{"formula": "SbP₄TaO₁₀", "sg": "Pc", "case": "ε_biax = -1.5% in the (010) plane", "xc": "DFT (PBE)", "average volume per atom [Å³/atom]": 15}